Calculations on SrOsRuO₆ (strontium osmium ruthenium oxide) (P312) with revTPSS yield an excess enthalpy over a mechanical mixture of P3̄1m SrRu₂O₆ and P3̄1m SrOs₂O₆ of -25.35 meV per atom.